Simulation summary

At the PET-MAD-S 1.6 (machine-learned potential) level, ZrHfO4 (P-4m2) (-1% biaxial strain in the (001) plane) shows an energy relative to the unstrained cell of 4.171 meV/atom and a mean in-plane stress, positive in tension of -6.046 GPa.
At the LDA level, SnTiS₄ (P3̄m1, no. 164) (biaxially strained by +2.4% in the (0001) plane, cell otherwise fixed) shows an energy relative to the unstrained cell of 12.29 meV/atom and a mean in-plane stress, positive in tension of 3.963 GPa.
At the PBE level, K2Te3 (Pnma) (+1.5% biaxial strain in the (001) plane) shows an energy relative to the unstrained cell of 1.348 meV/atom and a mean in-plane stress, positive in tension of 0.357 GPa.
According to PBE, InKCs₂I₆ (Fm3̄m, no. 225) ((001)-plane biaxial strain: -1.2%) has an energy relative to the unstrained cell of 1.627 meV/atom and a mean in-plane stress, positive in tension of -0.469 GPa.